DFT results

Crystal, Space group, System, Method, Remark, Result
TiO2 (titanium dioxide), I41/amd, "anatase structure, in tension along [110], other stresses relaxed", r2SCAN meta-GGA, past the first instability in r2SCAN, volume change at 22.5% tensile strain 6.5 %; volume change at 25% tensile strain 7.6 %; volume change at 27.5% tensile strain 8.8 %; volume change at 30% tensile strain 10.2 %; volume change at 32.5% tensile strain 11.5 %; volume change at 35% tensile strain 13.0 %
Ga7AlAs8, F-43m, "interstitial Zn, an ordered alloy, with the pure elements as reservoirs", r2SCAN with HSE06 band edges, a lower state may be missing; not checked against measurements, formation energy with the Fermi level at midgap 2.35 eV; lowest-formation-energy charge state at midgap 2 e